Computed values

NaGaW<sub>2</sub>O<sub>8</sub> (space group P2/c, #13) by phonons at Γ and the response to a field (r2SCAN+U) → static permittivity, as AMSET was given it 13.2, polar phonon's effective energy 66 meV
CuAlBr4 (space group P-42c) by DFT (r2SCAN) → energy of formation -0.99 eV per atom
CaGaP (space group Pnma) by hybrid DFT (HSE06) → energy of formation -0.87 eV per atom
Ni<sub>2</sub>TiO<sub>4</sub> (space group Fd-3m, #227) by r2SCAN with the gap of HSE06, with independent particles → film's extinction coefficient k at 248 nm 0.16, film's refractive index n at 248 nm 2.72
Pb5Zr2Ti3O15 (space group Pmm2), gap: own, wavelength: 633, pitch: 285, height: 316 by r2SCAN, with independent particles → film's refractive index n at 633 nm 2.56, film's extinction coefficient k at 633 nm 0.00
GdFeO3-type YVO<sub>3</sub> by r2SCAN+U → bulk modulus 198 GPa
Rh<sub>3</sub>Pb<sub>2</sub>S<sub>2</sub> (space group R-3m, #166) by G0W0 from r2SCAN → lifetime of electrons at 2 eV by G0W0 5.8 fs, inelastic mean free path of electrons at 2 eV by G0W0 3.0 nm, inelastic mean free path of electrons at 5 eV by G0W0 1.4 nm, lifetime of holes at 2 eV by G0W0 4.0 fs, inelastic mean free path of holes at 2 eV by G0W0 0.78 nm
ZrCu<sub>4</sub>Si<sub>2</sub> (space group P4<sub>2</sub>/mnm, #136) by DFT (r2SCAN) → net moment 0.00 μB per atom